Task: estimate the r²SCAN result for LiBiO3 in R-3.
Answer: energy of a vacancy of O in a face 2.15 eV

Q: What does r²SCAN+U give for KMn2(PO4)3 in R-3c (element: O)?
A: The energy of a vacancy of O in a face is -0.31 eV.

Task: estimate the r²SCAN+U result for Ba2CaCrO6 in Fm-3m (element: O, face: (2 1 0)).
Answer: energy of a vacancy of O in a face -0.05 eV

Task: estimate the r²SCAN+U result for TiV2MoO10 in P21 (element: O).
Answer: energy of a vacancy of O in a face 2.90 eV

Task: estimate the r²SCAN+U result for NaCa3CeV3O13 in P1.
Answer: energy of a vacancy of O in a face 2.60 eV

Q: What does r²SCAN give for Mn2Ti3SnO12 in P-42_1m (element: O)?
A: The energy of a vacancy of O in a face is 0.99 eV.

Task: estimate the r²SCAN+U result for CaFeO4 in I4_1/amd (element: O).
Answer: energy of a vacancy of O in a face 0.38 eV

Q: What does r²SCAN+U give for Mg2VO3 in P-3m1?
A: The energy of a vacancy of O in a face is 5.97 eV.

Q: What does r²SCAN+U give for CuV2O6 in C2/c (element: O)?
A: The energy of a vacancy of O in a face is 1.28 eV.